DFT results

Within r2SCAN+U, orthorhombic FeMgO$_4$Sc in Imma is found to have a Mg-projected ⟨ω$_{ph}$⟩ of 331 1/cm, a Fe-projected ⟨ω$_{ph}$⟩ of 264 1/cm, a Sc-projected ⟨ω$_{ph}$⟩ of 296 1/cm and an O-projected ⟨ω$_{ph}$⟩ of 440 1/cm.